Computed values

Formula  Symmetry  System  Functional  Result
Zr4Ag (001) surface  I4/mmm  10.6 Å thin film  rev-vdW-DF2  density of states within about 0.2 eV of the Fermi level 1.129 states/eV per atom
IrCo5Ni4  P3m1  -  PBEsol+DMFT  largest lasting moment of a d shell in the paramagnet 0.830 μB; largest instantaneous moment of a d shell 1.633 μB
ZrGe2O6  P-31m  (10-11) surface, 12.4 Å film  HSE06 hybrid DFT  calculated band gap 5.0 eV
Ta2ReS5Se  Cm  sheet, 2 layers  rVV10  cleavage energy 0.5 J/m2
KHgC3N3S3  P21/m  -  HSE06 hybrid DFT  calculated widest gap near the Fermi level 3.273 eV; calculated gap between filled and empty levels 3.273 eV
CaAuP (11-20) surface  P63/mmc  4.2 Å thin film  HSE06 hybrid DFT  calculated smallest direct gap 1.522 eV
Au5Ag2Cu (100) surface  I4/mmm  6.0 Å thin film  EAM (force field)  surface energy 1.1 J/m2
Nb4InGaC2  P-6m2  -  DFT (PBEsol)  density of states within about 0.4 eV of the Fermi level 0.412 states/eV per atom